Calculated properties

Task: estimate the PET-OMat-S (machine-learned potential) result for HgMn2Te3 [I-4m2] (remark: not the ground state).
Answer: E_form -0.12 eV/atom